Calculated properties

Compound	Space group	Method	Result
Ce4Mg7Ge6	C2/m	r2SCAN	number of electrons in occupied 4p states per Ge atom 3.8; centre of gravity of the occupied Ge 4p states with respect to the Fermi energy -2.29 eV
CuIn	C2/m	r2SCAN	number of electrons in occupied 3d states per Cu atom 9.7; centre of gravity of the occupied Cu 3d states with respect to the Fermi energy -3.59 eV; number of electrons in occupied 5s states per In atom 1.2; centre of gravity of the occupied In 5s states with respect to the Fermi energy -6.04 eV; number of electrons in occupied 5p states per In atom 2.3; centre of gravity of the occupied In 5p states with respect to the Fermi energy -3.83 eV
K2LaBiS4	P2/m	r²SCAN+rVV10	number of electrons in occupied 3p states per K atom 6.0; occupied K 3p band center relative to the valence band maximum -12.78 eV; number of electrons in occupied 5d states per La atom 1.7; number of electrons in occupied 4f states per La atom 0.2; occupied La 4f band center relative to the valence band maximum -0.87 eV; number of electrons in occupied 6s states per Bi atom 2.0
Cu2SnSiAs4	I-4	r2SCAN	number of electrons in occupied 4s states per As atom 1.7; centre of gravity of the occupied As 4s states with respect to the Fermi energy -11.02 eV; number of electrons in occupied 4p states per As atom 3.7; centre of gravity of the occupied As 4p states with respect to the Fermi energy -3.18 eV
Bi2NiMnO6	R3	r²SCAN+U	number of electrons in occupied 6s states per Bi atom 1.8; occupied Bi 6s band center relative to the valence band maximum -8.52 eV; number of electrons in occupied 6p states per Bi atom 1.3; occupied Bi 6p band center relative to the valence band maximum -3.86 eV; number of electrons in occupied 3d states per Ni atom 8.2; occupied Ni 3d band center relative to the valence band maximum -3.08 eV
MgV6O5F19	P1	r²SCAN+U+rVV10	number of electrons in occupied 3d states per V atom 2.7; occupied V 3d band center relative to the valence band maximum -4.96 eV; number of electrons in occupied 2p states per O atom 4.6; occupied O 2p band center relative to the valence band maximum -3.97 eV; number of electrons in occupied 2p states per F atom 5.5; occupied F 2p band center relative to the valence band maximum -4.63 eV
CoTi5N6	C2/m	r2SCAN	number of electrons in occupied 3d states per Co atom 7.5; centre of gravity of the occupied Co 3d states with respect to the Fermi energy -2.58 eV; number of electrons in occupied 3d states per Ti atom 2.4; centre of gravity of the occupied Ti 3d states with respect to the Fermi energy -4.23 eV; number of electrons in occupied 2p states per N atom 4.2; centre of gravity of the occupied N 2p states with respect to the Fermi energy -5.29 eV
Ta3Nb2Ir	Cmmm	r2SCAN	number of electrons in occupied 5d states per Ta atom 3.9; centre of gravity of the occupied Ta 5d states with respect to the Fermi energy -2.32 eV; number of electrons in occupied 4d states per Nb atom 4.4; centre of gravity of the occupied Nb 4d states with respect to the Fermi energy -1.96 eV; number of electrons in occupied 5d states per Ir atom 7.8; centre of gravity of the occupied Ir 5d states with respect to the Fermi energy -3.84 eV
elpasolite Cs2KScCl6	-	r²SCAN+rVV10	number of electrons in occupied 5p states per Cs atom 6.0; occupied Cs 5p band center relative to the valence band maximum -6.00 eV; number of electrons in occupied 3p states per K atom 6.0; occupied K 3p band center relative to the valence band maximum -10.88 eV; number of electrons in occupied 3d states per Sc atom 1.5; number of electrons in occupied 3p states per Cl atom 5.6
AuIn6Sn2	P-62m	r2SCAN	number of electrons in occupied 5s states per Sn atom 1.4; centre of gravity of the occupied Sn 5s states with respect to the Fermi energy -7.00 eV; number of electrons in occupied 5p states per Sn atom 2.5; centre of gravity of the occupied Sn 5p states with respect to the Fermi energy -3.11 eV
Ca2Ni4RuGe3	P-4m2	r2SCAN	number of electrons in occupied 4p states per Ge atom 3.4; centre of gravity of the occupied Ge 4p states with respect to the Fermi energy -3.42 eV
V2Ni3Ga	Cmmm	r2SCAN	number of electrons in occupied 3d states per V atom 3.9; centre of gravity of the occupied V 3d states with respect to the Fermi energy -2.16 eV; number of electrons in occupied 3d states per Ni atom 8.8; centre of gravity of the occupied Ni 3d states with respect to the Fermi energy -2.50 eV; number of electrons in occupied 4s states per Ga atom 1.3; centre of gravity of the occupied Ga 4s states with respect to the Fermi energy -7.44 eV
Ca2AlVO5	Cm	r²SCAN+U	number of electrons in occupied 3p states per Al atom 0.7; occupied Al 3p band center relative to the valence band maximum -5.59 eV; number of electrons in occupied 3d states per V atom 3.2; occupied V 3d band center relative to the valence band maximum -2.68 eV; number of electrons in occupied 2p states per O atom 5.2; occupied O 2p band center relative to the valence band maximum -4.44 eV
Sc(SO4)(OH)	C2/c	r2SCAN	number of electrons in occupied 2p states per O atom 4.9; occupied O 2p band center relative to the valence band maximum -2.72 eV
La3Ru2Pd2Ge4	Immm	r2SCAN	number of electrons in occupied 5d states per La atom 1.9; centre of gravity of the occupied La 5d states with respect to the Fermi energy -2.49 eV; number of electrons in occupied 4f states per La atom 0.2; centre of gravity of the occupied La 4f states with respect to the Fermi energy -1.74 eV; number of electrons in occupied 4d states per Ru atom 7.5; centre of gravity of the occupied Ru 4d states with respect to the Fermi energy -2.20 eV
ScZrIr6	P4/mmm	r2SCAN	number of electrons in occupied 3d states per Sc atom 2.0; centre of gravity of the occupied Sc 3d states with respect to the Fermi energy -2.73 eV; number of electrons in occupied 4d states per Zr atom 3.1; centre of gravity of the occupied Zr 4d states with respect to the Fermi energy -3.27 eV; number of electrons in occupied 5d states per Ir atom 7.9; centre of gravity of the occupied Ir 5d states with respect to the Fermi energy -2.96 eV
NaLi2PdF8	P2/m	r2SCAN	number of electrons in occupied 4d states per Pd atom 7.5; occupied Pd 4d band center relative to the valence band maximum -3.35 eV; number of electrons in occupied 2p states per F atom 5.6; occupied F 2p band center relative to the valence band maximum -2.55 eV
Na3HfF8	Cmcm	r2SCAN	number of electrons in occupied 5d states per Hf atom 1.4; occupied Hf 5d band center relative to the valence band maximum -2.00 eV; number of electrons in occupied 2p states per F atom 5.6; occupied F 2p band center relative to the valence band maximum -1.00 eV
Rb3NpS4	P2/c	r²SCAN+rVV10	number of electrons in occupied 4p states per Rb atom 6.0; occupied Rb 4p band center relative to the valence band maximum -10.47 eV; number of electrons in occupied 6d states per Np atom 2.6; number of electrons in occupied 5f states per Np atom 3.9; occupied Np 5f band center relative to the valence band maximum -1.05 eV; number of electrons in occupied 3p states per S atom 4.7
K2ScNp3O12	C2/m	r²SCAN+U	number of electrons in occupied 3p states per K atom 6.0; occupied K 3p band center relative to the valence band maximum -12.48 eV; number of electrons in occupied 3d states per Sc atom 1.1; occupied Sc 3d band center relative to the valence band maximum -2.99 eV; number of electrons in occupied 6d states per Np atom 1.6; occupied Np 6d band center relative to the valence band maximum -3.25 eV
Hf3In	Pm-3m	r2SCAN	number of electrons in occupied 5d states per Hf atom 3.1; centre of gravity of the occupied Hf 5d states with respect to the Fermi energy -1.61 eV; number of electrons in occupied 5s states per In atom 1.0; centre of gravity of the occupied In 5s states with respect to the Fermi energy -6.58 eV; number of electrons in occupied 5p states per In atom 2.5; centre of gravity of the occupied In 5p states with respect to the Fermi energy -2.77 eV
Ba2BiCl	R-3m	r²SCAN+rVV10	number of electrons in occupied 5p states per Ba atom 6.0; occupied Ba 5p band center relative to the valence band maximum -13.53 eV; number of electrons in occupied 6s states per Bi atom 1.8; occupied Bi 6s band center relative to the valence band maximum -9.08 eV; number of electrons in occupied 6p states per Bi atom 5.0; occupied Bi 6p band center relative to the valence band maximum -0.57 eV
KC6OF5·2H2O	C2/c	r²SCAN+rVV10	number of electrons in occupied 2p states per O atom 5.0; occupied O 2p band center relative to the valence band maximum -4.10 eV; number of electrons in occupied 2p states per F atom 5.2; occupied F 2p band center relative to the valence band maximum -7.04 eV
VNiIrGa	I-4m2	r2SCAN	number of electrons in occupied 4s states per Ga atom 1.2; centre of gravity of the occupied Ga 4s states with respect to the Fermi energy -8.14 eV; number of electrons in occupied 4p states per Ga atom 2.6; centre of gravity of the occupied Ga 4p states with respect to the Fermi energy -4.39 eV